Simulation summary

[rev-vdW-DF2] clean Si(001)-(2×1) surface, band of the bend of SiH bonded to three Si (2 modes per cell) at the reacting site after the step SnH4(g) → SnH3* + H* (at the two atoms of one dimer (bare Si and bare Si)), 2.4 nm² cell (remark: the product may have lower forms): intensity-weighted mean harmonic frequency = 591 cm⁻¹
[r²SCAN+rVV10] SiO2(101) (α-cristobalite, 4.9 NH2/nm²), band of the antisymmetric deformation of CH3 bonded to C (mixed with the scissor of CH2 bonded to C and N; antisymmetric deformation of CH3 bonded to N; 7 modes per cell) at the reacting site after the step N-H* + Hf(NEtMe)4 → N-Hf(NEtMe)3* + HNEtMe, 1.6 nm² cell (remark: such values missed their lab check in r2SCAN+rVV10; one of several forms of this termination; the product may have lower forms): intensity-weighted mean harmonic frequency = 1478 cm⁻¹, harmonic freq. (deuterated, H → D) = 1064 cm⁻¹